Calculated properties

crystal & space group & case & theory & calculated band gap [eV] \\
\hline
PtPdRb2O4 & No. 38 & ε_biax = +2.4% in the (100) plane, all other strains zero & GGA-PBEsol & 0.00 \\
cubic CsPbBr3 & Pm-3m & +1% uniaxial strain along [110] & GW (G₀W₀@LDA) & 2.63 \\